Calculated properties

Within r2SCAN, CaLaAuSi3 [Fmmm, No. 69] is found to have a reflectance at 450 nm of 43 %, a reflectance at 550 nm of 47 %, a reflectance at 633 nm of 42 % and a reflectance at 650 nm of 42 %.

Rh12Ir3Cu [P4/mmm, No. 123] was studied in r2SCAN, where its reflectance at 450 nm equals 76 %, its reflectance at 550 nm equals 81 %, its reflectance at 633 nm equals 81 % and its reflectance at 650 nm equals 81 %.

Within r2SCAN, TiMoGa [I4/mmm, No. 139] is found to have a reflectance at 450 nm of 52 %, a reflectance at 550 nm of 58 %, a reflectance at 633 nm of 58 % and a reflectance at 650 nm of 58 %.

CaLa2Pd4Ga3 [P-4m2] was studied in r2SCAN, where its reflectance at 450 nm equals 39 %, its reflectance at 550 nm equals 49 %, its reflectance at 633 nm equals 50 % and its reflectance at 650 nm equals 53 %.

SrBi2 [P21/m] was studied in r2SCAN+rVV10, where its reflectance at 450 nm equals 56 %, its reflectance at 550 nm equals 55 %, its reflectance at 633 nm equals 56 % and its reflectance at 650 nm equals 57 %.

Within r2SCAN, Sc6Pt5Ga [P2/m, No. 10] is found to have a reflectance at 450 nm of 26 %, a reflectance at 550 nm of 43 %, a reflectance at 633 nm of 57 % and a reflectance at 650 nm of 59 %.

Within r2SCAN, La4Mg [I4/mmm] is found to have a reflectance at 450 nm of 66 %, a reflectance at 550 nm of 63 %, a reflectance at 633 nm of 63 % and a reflectance at 650 nm of 63 %.

Within r2SCAN+rVV10, CaTiSe3 [P63/mmc, No. 194] is found to have a reflectance at 450 nm of 30 %, a reflectance at 550 nm of 27 %, a reflectance at 633 nm of 33 % and a reflectance at 650 nm of 34 %.

Ti4CN [P21/c] was studied in r2SCAN, where its reflectance at 450 nm equals 46 %, its reflectance at 550 nm equals 46 %, its reflectance at 633 nm equals 46 % and its reflectance at 650 nm equals 46 %.

La2Rh2PtSi3 [Amm2, No. 38] was studied in r2SCAN, where its reflectance at 450 nm equals 40 %, its reflectance at 550 nm equals 44 %, its reflectance at 633 nm equals 49 % and its reflectance at 650 nm equals 49 %.

Within r2SCAN, Sr2Pd6P [C2/m, No. 12] is found to have a reflectance at 450 nm of 46 %, a reflectance at 550 nm of 47 %, a reflectance at 633 nm of 50 % and a reflectance at 650 nm of 49 %.

Zr3GeC [Cmcm, No. 63] was studied in r2SCAN, where its reflectance at 450 nm equals 44 %, its reflectance at 550 nm equals 44 %, its reflectance at 633 nm equals 44 % and its reflectance at 650 nm equals 44 %.

PdCu3Al2 [C2/m, No. 12] was studied in r2SCAN, where its reflectance at 450 nm equals 51 %, its reflectance at 550 nm equals 50 %, its reflectance at 633 nm equals 64 % and its reflectance at 650 nm equals 68 %.

Ta6RuRh5 [Immm, No. 71] was studied in r2SCAN, where its reflectance at 450 nm equals 57 %, its reflectance at 550 nm equals 57 %, its reflectance at 633 nm equals 51 % and its reflectance at 650 nm equals 50 %.

Ba2Ga7Ge [P-4m2] was studied in r2SCAN, where its reflectance at 450 nm equals 61 %, its reflectance at 550 nm equals 59 %, its reflectance at 633 nm equals 58 % and its reflectance at 650 nm equals 58 %.

Sr3Ag3Zn8 [Immm] was studied in r2SCAN, where its reflectance at 450 nm equals 67 %, its reflectance at 550 nm equals 69 %, its reflectance at 633 nm equals 74 % and its reflectance at 650 nm equals 74 %.

Within r2SCAN, TiNbAs [Pnma, No. 62] is found to have a reflectance at 450 nm of 50 %, a reflectance at 550 nm of 54 %, a reflectance at 633 nm of 57 % and a reflectance at 650 nm of 57 %.

Within r2SCAN, Sc5Ir6In [Immm, No. 71] is found to have a reflectance at 450 nm of 35 %, a reflectance at 550 nm of 52 %, a reflectance at 633 nm of 60 % and a reflectance at 650 nm of 60 %.

Within r2SCAN, Sr2Pt4InGa3 [P-4m2, No. 115] is found to have a reflectance at 450 nm of 53 %, a reflectance at 550 nm of 62 %, a reflectance at 633 nm of 62 % and a reflectance at 650 nm of 63 %.

Y3Al4 [Cmcm, No. 63] was studied in r2SCAN, where its reflectance at 450 nm equals 45 %, its reflectance at 550 nm equals 49 %, its reflectance at 633 nm equals 49 % and its reflectance at 650 nm equals 49 %.

Within r2SCAN, Ca4Pd2Au3 [P-3m1, No. 164] is found to have a reflectance at 450 nm of 47 %, a reflectance at 550 nm of 63 %, a reflectance at 633 nm of 68 % and a reflectance at 650 nm of 69 %.

Within r2SCAN, MgAg2Sb [P4/mmm, No. 123] is found to have a reflectance at 450 nm of 65 %, a reflectance at 550 nm of 60 %, a reflectance at 633 nm of 58 % and a reflectance at 650 nm of 58 %.

SrY2InO [P4/mmm, No. 123] was studied in r2SCAN, where its reflectance at 450 nm equals 45 %, its reflectance at 550 nm equals 56 %, its reflectance at 633 nm equals 58 % and its reflectance at 650 nm equals 58 %.

CaRuO3 [R-3c, No. 167] was studied in r2SCAN, where its reflectance at 450 nm equals 26 %, its reflectance at 550 nm equals 22 %, its reflectance at 633 nm equals 18 % and its reflectance at 650 nm equals 17 %.